- ZrSc₂N₃ (Immm, No. 71), (001) face, 4.8 Å film: HSE06 (remark: doubtful: it includes the strain energy of another functional's geometry) specific surface energy 2.96 J/m²